Simulation summary

compound, symmetry, system, theory, computed smallest direct gap [eV]
BiInCd₂O₆, "R3, rhombohedral", -, r2SCAN0, 2.428
Zn₂HgCdTe₄, "Pm, monoclinic", -, GW (G₀W₀@PBEsol), 1.189
SeO2, P42/mbc, -, HSE06+D3, 5.474
AlInPAs, "P3m1, trigonal", "uniaxially strained by +3% along [11̄00], zero transverse strain", DFT-LDA, 0.571